Calculated properties

Calculations on the oxygen vacancy with added chlorine near the interface between Al₂O₃ and (001) silicon (in amorphous Al₂O₃, 0.2 Å from interface 1, where the upper (001) face of Si meets Al₂O₃) with hybrid DFT (HSE06) (remark: one site in one model; not checked against measurements) yield a passivation reaction energy (negative if exothermic) exchanging atoms with Cl2 molecules (Fermi level at mid-gap of Si) of -0.22 eV and a passivation reaction energy (negative if exothermic) from HCl, releasing 1/2 H2 (Fermi level at mid-gap of Si) of 0.76 eV.